[DFT-HSE06] MnAu₃ in P6₃/mmc, no. 194, (0001) slab, film 4.7 angstroms in thickness (remark: not the ground state; doubtful: it includes the strain energy of another functional's geometry): E_surf = 0.74 J m-2
[r2SCAN+rVV10] MgHf2Ni2 in P4/mbm, (100) surface, 3.6 Å film: E_surf = 2.22 J m-2